Simulation summary

Q: What does SevenNet-l3i5 (machine-learned potential) give for CuInO in C2/m?
A: The lowest optical phonon frequency at Γ (imaginary shown as negative) is -87.75 1/cm.

Experiment gives unstrained CaF2 (Fm-3m) an electronic permittivity of 2.05. Experiment gives unstrained CaF2 (cubic, Fm-3m) a refractive index of 1.4338 (single crystal, at 589 nm, 298 K).
Q: What does DFT (r2SCAN) give for cubic CaF<sub>2</sub> (+4.5% [001]/[110] shear strain)?
A: The lowest optical phonon frequency at Γ (imaginary shown as negative) is 240.4 1/cm, the average ε<sub>∞</sub> is 2.192 and the direction-averaged n(0) is 1.481.